[DFT-r2SCAN] lanthanum rhodium carbide (LaRhC2) (space group P41, No. 76): electrons per atom (filled shells, La 5d) = 1.8, band centre from the Fermi level (filled shells, La 5d) = -3.56 eV, electrons per atom (filled shells, La 4f) = 0.2, band centre from the Fermi level (filled shells, La 4f) = -2.25 eV, electrons per atom (filled shells, Rh 4d) = 8.0, band centre from the Fermi level (filled shells, Rh 4d) = -2.93 eV
[DFT-r2SCAN] intermetallic Sc5MgRh6 (space group Immm, No. 71): interband ε2 (0.5 eV) = 65, interband ε2 (0.75 eV) = 57, interband ε2 (1 eV) = 47, interband ε2 (1.25 eV) = 31, interband ε2 (1.5 eV) = 20, interband ε2 (2 eV) = 11